Calculated properties

Formula & Space group & System & experimental value & Functional & Remark & Valence band maximum below the vacuum level [eV] \\
\hline
sodium hexafluorobismuthate (NaBiF6) & Fm-3m & (001)-oriented surface, d_slab = 4.3 Å & - & DFT-PBEsol & - & 9.73 \\
Hf3O8Ti & Immm & (001)-oriented surface, d_slab = 10.1 Å & - & DFT-PBEsol & - & 6.89 \\
NiClBr & R3m & sheet, 2 layers & - & PBE+D3(BJ) & doubtful & 5.44 \\
rock-salt barium telluride & - & (110)-oriented surface, d_slab = 7.4 Å & BaTe (cubic, Fm-3m): ionisation energy = 4.8 eV (298 K, photoelectric threshold) & DFT-HSE06 & - & 4.03 \\
AsGeHgN & P3m1 & (11-20)-oriented surface, d_slab = 7.7 Å & - & PBEsol+D3(BJ) & - & 5.24 \\
SnPtS2Se2 & - & sheet & - & LAK & - & 5.80 \\
matlockite-type BrFPb & - & free-standing 2D crystal, 2-layer slab & - & HSE06@PBE & - & 7.76 \\
boron nitride (BN) & P-6m2 & free-standing 2D crystal, 2-layer slab & - & DFT-PBEsol & doubtful & 5.94 \\
double perovskite BYNO & - & (110)-oriented surface, d_slab = 12.0 Å & - & DFT-r2SCAN & - & 5.41 \\
zinc sulfide (ZnS) & - & slab model of the (10-10) surface, film thickness ~13 Å & - & DFT-PBE & - & 6.01 \\
gallium nitride (GaN) & - & (10-10)-oriented surface, d_slab = 8.4 Å & GaN (P63mc): ionisation energy = 7.5 eV (p-type; sum of electron affinity and band gap) & optB88-vdW & - & 5.80 \\
As2Ga3Sb & Imm2 & (010)-oriented surface, d_slab = 12.3 Å & - & DFT-PBEsol & - & 4.55 \\